First-principles data

When Sr5MgO6 [C2/m] (+1% biaxial strain in the (100) plane) is calculated with r2SCAN meta-GGA, the cell volume per atom is 16.1 Å3/atom.

We ran HSE06 hybrid DFT on potassium hydrogen sulfide [R3m] and found that its calculated VBM–CBM gap is 4.39 eV.

We ran HISS+SOC on AuCaSbSr [F-43m] and found that its calculated smallest direct gap is 0.529 eV.

We ran PET-MAD-S 1.6+D3(BJ) (machine-learned potential) on CdGeSe4Zn [I-4] (under uniaxial strain of +1.2% in the [100] direction) and found that its cell volume per atom is 25.1 Å3/atom.

When AsGa4N2P [I-42m] is calculated with WC, the E_f is -0.27 eV atom⁻¹.

When CsKCd2As2 [P4mm] (on the lattice of RbKCd2As2) is calculated with HSEsol, the calculated smallest direct gap is 1.021 eV.

When RhBr3 [C2/m] (at 1 GPa) is calculated with rVV10 (remark: without LO-TO splitting), the maximum zone-center phonon frequency (no LO-TO splitting) is 241 cm^-1.

When CaN4Sn2Sr [P4mm] is calculated with r2SCAN meta-GGA, the E_f is -0.40 eV atom⁻¹.

We ran r2SCAN meta-GGA on As2B3BiGaSb [Cm] and found that its DOS near EF (about ±0.2 eV) is 0.057 states/eV per atom.

When AlAs2In3Sb2 [Pmm2] (uniaxial ε_[010] = +3%, ε⊥ = 0) is calculated with r2SCAN meta-GGA (remark: without LO-TO splitting), the maximum zone-center phonon frequency (no LO-TO splitting) is 313 cm^-1.

When Mg5S3SeTe [Imm2] is calculated with r2SCAN meta-GGA (remark: without LO-TO splitting), the maximum zone-center phonon frequency (no LO-TO splitting) is 381 cm^-1.

When BeS4SeZn4 [R3m] is calculated with MACE-MPA-0 (machine-learned potential), the lowest zone-center optical phonon frequency (negative if imaginary) is 45.72 cm^-1.

When HgNiRhSc [F-43m] is calculated with HSE06 hybrid DFT, the calculated VBM–CBM gap is 0.00 eV.

We ran DFT-LDA on C2SiTi [P-4m2] and found that its E_f is -0.01 eV atom⁻¹.

We ran PET-MAD-S 1.6 (machine-learned potential) on LiSe2Y [P3m1] and found that its cell volume per atom is 25.4 Å3/atom.

When Cs2CaCd2Te4 [C2/m] is calculated with PET-MAD-S 1.6 (machine-learned potential) (remark: without LO-TO splitting), the maximum zone-center phonon frequency (no LO-TO splitting) is 188 cm^-1.